Computed values

Crystal  System  Method  Remark  EFS^seg (interstitial site in bulk Cu, solute unmoved by the cleavage, negative = binding) [eV]
H at the Cu Σ11 (113) symmetric tilt GB with [1-10] tilt axis (fcc)  one solute atom per 0.85 nm²  r2SCAN  not checked against measurements  -0.78